Simulation summary

## SrZnO2 (P3121)
r2SCAN+D3(BJ) results
frequency of the lowest Γ-point optical mode (negative values denote imaginary frequencies): 46.17 cm⁻¹
ε∞ (isotropic average): 3.638
static refractive index n(0) averaged over directions: 1.907
extraordinary minus ordinary refractive index: 0.005

## LuZr3 (Pmm2, #25)
DFT-PBEsol results
frequency of the lowest Γ-point optical mode (negative values denote imaginary frequencies): 74.15 cm⁻¹
EPC constant λ: 0.397
electron mean free path at 300 K: 5.346 nm

## gamma-H4NBr (P4/nmm, #129), uniaxial strain ∥ [100]: +1.5%
rVV10 results
frequency of the lowest Γ-point optical mode (negative values denote imaginary frequencies): 73.16 cm⁻¹

## F (P63/m), at 4 GPa
rVV10 results
frequency of the lowest Γ-point optical mode (negative values denote imaginary frequencies): -98.90 cm⁻¹

## Sn2GeS2Se4 (P3m1, #156)
optB88-vdW results
frequency of the lowest Γ-point optical mode (negative values denote imaginary frequencies): 18.55 cm⁻¹

## Cu2AuSn2 (P3m1), at 3 GPa
DFT-HSE06 results
frequency of the lowest Γ-point optical mode (negative values denote imaginary frequencies): 44.02 cm⁻¹

## SrPdAuSi2 (I-4m2, #119), uniaxial strain ∥ [110]: +1.2%
DFT-r2SCAN results
frequency of the lowest Γ-point optical mode (negative values denote imaginary frequencies): 56.81 cm⁻¹

## RuPdAs (P4/nmm)
DFT-PBEsol results
frequency of the lowest Γ-point optical mode (negative values denote imaginary frequencies): -60.15 cm⁻¹